compound & symmetry & case & method & result \\
\hline
ScFePd2 & No. 139 & (213) surface & DFT-r2SCAN & surface formation energy 1.58 J/m² \\
Cs3Li2Te2 & No. 139 & - & r²SCAN+rVV10 & theoretical density 3.76 g cm⁻³; energy above the convex hull of competing phases 44 meV atom⁻¹; cohesive energy per atom 2.56 eV atom⁻¹; D(E_F) 0.21 per eV per atom \\
Na2HfGeO5 & No. 19 & - & r²SCAN+rVV10 & theoretical density 5.38 g cm⁻³; energy above the convex hull of competing phases 8 meV atom⁻¹; cohesive energy per atom 5.63 eV atom⁻¹ \\
Mg5TeSe4 & No. 139 & (110) surface & DFT-r2SCAN & surface formation energy 0.34 J/m² \\
InGaN2 & No. 115 & - & the study of doping limits (r²SCAN, against HSE06's band edges) & n-type doping limit (E_CBM − E_F) -2.30 eV \\
HfSn2O4 & No. 135 & - & DFT-r2SCAN & theoretical density 6.62 g cm⁻³; energy above the convex hull of competing phases 74 meV atom⁻¹; cohesive energy per atom 5.81 eV atom⁻¹ \\
Ba3SrGe2 & No. 11 & - & DFT-r2SCAN & theoretical density 4.73 g cm⁻³; energy above the convex hull of competing phases 0 meV atom⁻¹; cohesive energy per atom 3.26 eV atom⁻¹ \\
MnFe3Ge4 & No. 146 & - & DFT-r2SCAN & atomic volume 13.4 Å^3/atom \\